Computed values

Compound & Functional & Result \\
\hline
Zn in Al8Ga28N36 & VASP (HSE06 on PBE+U geometries) & barrier to hole capture 0.0839 eV; log10 of the hole capture coefficient -5.32 cm³/s \\
As incorporated into Ga$_{30}$In$_6$N$_{36}$ & HSE06 configuration-coordinate curves (equal parabolas), with PBE+U band edges corrected to HSE06 & barrier to hole capture 0.0865 eV \\